Calculated properties

Formula, System, Functional, Remark, Shortest bond length Cu-Cu [Å], Longest bond length Cu-Cu [Å], Bond length Cu-B (to the adsorbate) [Å]
bare Cu(111), "surface Cu atom (bonded to 9 Cu, and to B of the adsorbate; level with the adsorbate-free surface's top heavy atom; one of 2 alike) beside the adsorbed product of the step BCl3 → BCl2* + Cl*, coverage 1.14 per nm²", r2SCAN+rVV10, the product may have lower forms, 2.45, 2.57, 2.14